{"compound": "Ce1 Cl8 Cu1 Na2", "space_group": "P-1, #2", "method": "r²SCAN+U+rVV10", "mean Na Bader volume [Å³]": 9.2, "mean Ce Bader volume [Å³]": 17.7, "mean Cu Bader volume [Å³]": 11.5, "mean Cl Bader volume [Å³]": 31.7}
{"compound": "Sc3Ru2PdGa3", "space_group": "P-62m", "method": "r2SCAN meta-GGA", "mean Sc Bader volume [Å³]": 10.7, "mean Ru Bader volume [Å³]": 23.6, "mean Pd Bader volume [Å³]": 20.6, "mean Ga Bader volume [Å³]": 16.9}
{"compound": "As1 Gd1 Pt1", "space_group": "P6_3/mmc, #194", "method": "r2SCAN meta-GGA", "mean Gd Bader volume [Å³]": 16.8, "mean Pt Bader volume [Å³]": 23.8, "mean As Bader volume [Å³]": 21.2}
{"compound": "SrMgPt", "space_group": "P4/nmm", "method": "r2SCAN meta-GGA", "mean Sr Bader volume [Å³]": 21.1, "mean Mg Bader volume [Å³]": 7.0, "mean Pt Bader volume [Å³]": 45.4}
{"compound": "MgSnTeO6", "space_group": "P321", "method": "r2SCAN meta-GGA", "mean Mg Bader volume [Å³]": 4.9, "mean Sn Bader volume [Å³]": 9.9, "mean Te Bader volume [Å³]": 8.3, "mean O Bader volume [Å³]": 13.4}
{"compound": "CuC8H16S4Br", "space_group": "I4, #79", "method": "r²SCAN+rVV10", "mean Cu Bader volume [Å³]": 13.8, "mean C Bader volume [Å³]": 8.7, "mean H Bader volume [Å³]": 5.9, "mean S Bader volume [Å³]": 21.8, "mean Br Bader volume [Å³]": 38.2}
{"compound": "Ag4 Au5 Pd1", "space_group": "P4/mmm, #123", "method": "r2SCAN meta-GGA", "mean Pd Bader volume [Å³]": 15.2, "mean Ag Bader volume [Å³]": 15.7, "mean Au Bader volume [Å³]": 18.6}
{"compound": "Ba2 O1 Sb2 Zn2", "space_group": "P6_3/mmc, #194", "method": "r²SCAN+rVV10", "mean Ba Bader volume [Å³]": 26.9, "mean Zn Bader volume [Å³]": 16.5, "mean Sb Bader volume [Å³]": 40.7, "mean O Bader volume [Å³]": 14.2}
{"compound": "Ce3 Cu1 S7 Sn1", "space_group": "P6_3, #173", "method": "r2SCAN meta-GGA", "mean Ce Bader volume [Å³]": 20.2, "mean Cu Bader volume [Å³]": 13.6, "mean Sn Bader volume [Å³]": 16.7, "mean S Bader volume [Å³]": 26.7}
{"compound": "MnCo4", "space_group": "I4/m", "method": "r2SCAN meta-GGA", "mean Mn Bader volume [Å³]": 10.7, "mean Co Bader volume [Å³]": 11.6}
{"compound": "SrPd4Ag8", "space_group": "I4/mmm", "method": "r2SCAN meta-GGA", "mean Sr Bader volume [Å³]": 18.6, "mean Pd Bader volume [Å³]": 17.9, "mean Ag Bader volume [Å³]": 18.5}
{"compound": "Ca3 La1 Tl4", "space_group": "R-3m, #166", "method": "r2SCAN meta-GGA", "mean Ca Bader volume [Å³]": 15.8, "mean La Bader volume [Å³]": 26.0, "mean Tl Bader volume [Å³]": 40.8}
{"compound": "Sb6 Sc5 Zr5", "space_group": "Amm2, #38", "method": "r2SCAN meta-GGA", "mean Sc Bader volume [Å³]": 14.1, "mean Zr Bader volume [Å³]": 18.1, "mean Sb Bader volume [Å³]": 33.9}
{"compound": "Sn4Te3S", "space_group": "Pmn21", "method": "r²SCAN+rVV10", "mean Sn Bader volume [Å³]": 25.9, "mean Te Bader volume [Å³]": 37.6, "mean S Bader volume [Å³]": 29.9}
{"compound": "La6 Rh2 Sn1", "space_group": "C2/m, #12", "method": "r2SCAN meta-GGA", "mean La Bader volume [Å³]": 27.3, "mean Rh Bader volume [Å³]": 27.4, "mean Sn Bader volume [Å³]": 47.8}
{"compound": "Ba6 Ga2 Zn1", "space_group": "Immm, #71", "method": "r2SCAN meta-GGA", "mean Ba Bader volume [Å³]": 41.0, "mean Zn Bader volume [Å³]": 58.6, "mean Ga Bader volume [Å³]": 43.8}
{"compound": "NbPCl10", "space_group": "P-1", "method": "r²SCAN+rVV10", "mean Nb Bader volume [Å³]": 10.7, "mean P Bader volume [Å³]": 5.8, "mean Cl Bader volume [Å³]": 29.2}
{"compound": "C17H14O2", "space_group": "Cc, #9", "method": "r²SCAN+rVV10", "mean C Bader volume [Å³]": 10.7, "mean H Bader volume [Å³]": 5.9, "mean O Bader volume [Å³]": 17.9}
{"compound": "NaSr4B3N6", "space_group": "Im-3m", "method": "r2SCAN meta-GGA", "mean Na Bader volume [Å³]": 7.3, "mean Sr Bader volume [Å³]": 17.9, "mean B Bader volume [Å³]": 3.7, "mean N Bader volume [Å³]": 20.7}
{"compound": "Ba2 Eu2 O8 Pt1 Zn1", "space_group": "Pnma, #62", "method": "r2SCAN meta-GGA", "mean Ba Bader volume [Å³]": 23.0, "mean Eu Bader volume [Å³]": 14.6, "mean Zn Bader volume [Å³]": 9.5, "mean Pt Bader volume [Å³]": 12.1, "mean O Bader volume [Å³]": 13.0}
{"compound": "As3 P1 Zr4", "space_group": "P-3m1, #164", "method": "r2SCAN meta-GGA", "mean Zr Bader volume [Å³]": 14.3, "mean As Bader volume [Å³]": 26.3, "mean P Bader volume [Å³]": 23.7}
{"compound": "Al7 Cu1 La2", "space_group": "P4mm, #99", "method": "r2SCAN meta-GGA", "mean La Bader volume [Å³]": 23.3, "mean Cu Bader volume [Å³]": 25.1, "mean Al Bader volume [Å³]": 18.8}
{"compound": "Pd3 Sn2 Sr1", "space_group": "P6/mmm, #191", "method": "r2SCAN meta-GGA", "mean Sr Bader volume [Å³]": 20.0, "mean Pd Bader volume [Å³]": 22.6, "mean Sn Bader volume [Å³]": 20.8}
{"compound": "Cs2 S6 Sc2 U1", "space_group": "C2/m, #12", "method": "r²SCAN+rVV10", "mean Cs Bader volume [Å³]": 36.3, "mean Sc Bader volume [Å³]": 10.3, "mean U Bader volume [Å³]": 19.4, "mean S Bader volume [Å³]": 31.6}
{"compound": "Be2 O8 P2 Sr1", "space_group": "P2_1/c, #14", "method": "r2SCAN meta-GGA", "mean Sr Bader volume [Å³]": 17.3, "mean Be Bader volume [Å³]": 1.4, "mean P Bader volume [Å³]": 2.7, "mean O Bader volume [Å³]": 15.7}
{"compound": "Ag6ZnIn2", "space_group": "P42/mnm", "method": "r2SCAN meta-GGA", "mean Ag Bader volume [Å³]": 18.3, "mean Zn Bader volume [Å³]": 15.0, "mean In Bader volume [Å³]": 18.4}
{"compound": "Al4 La1 Rh1", "space_group": "Cmcm, #63", "method": "r2SCAN meta-GGA", "mean La Bader volume [Å³]": 22.2, "mean Rh Bader volume [Å³]": 33.2, "mean Al Bader volume [Å³]": 15.1}
{"compound": "Ni2 Pd1 Y3", "space_group": "P4/mmm, #123", "method": "r2SCAN meta-GGA", "mean Y Bader volume [Å³]": 15.6, "mean Ni Bader volume [Å³]": 23.1, "mean Pd Bader volume [Å³]": 26.3}
{"compound": "C13H6F5N", "space_group": "P-1, #2", "method": "r²SCAN+rVV10", "mean C Bader volume [Å³]": 9.3, "mean H Bader volume [Å³]": 6.2, "mean N Bader volume [Å³]": 15.7, "mean F Bader volume [Å³]": 15.1}
{"compound": "Mg4Pt15Zn", "space_group": "P4/mmm", "method": "r2SCAN meta-GGA", "mean Mg Bader volume [Å³]": 4.9, "mean Pt Bader volume [Å³]": 18.2, "mean Zn Bader volume [Å³]": 9.8}
{"compound": "Ge2 Ni9 Sn1", "space_group": "P4/mmm, #123", "method": "r2SCAN meta-GGA", "mean Ni Bader volume [Å³]": 11.0, "mean Sn Bader volume [Å³]": 14.4, "mean Ge Bader volume [Å³]": 12.5}
{"compound": "As2 Mn1 Na3", "space_group": "Ibam, #72", "method": "r2SCAN meta-GGA", "mean Na Bader volume [Å³]": 11.0, "mean Mn Bader volume [Å³]": 15.0, "mean As Bader volume [Å³]": 47.7}